Computed values

crystal	space group	functional	result	experiment
orthorhombic HgZn2S3 (mercury zinc sulfide)	Cmc21	DFT (r2SCAN)	r2SCAN starting-point direct band gap 1.52 eV	-
TlSe-type TlInSe2	-	an optimally tuned hybrid with spin-orbit coupling	computed Eg 1.06 eV	band gap 1.2 eV (indirect)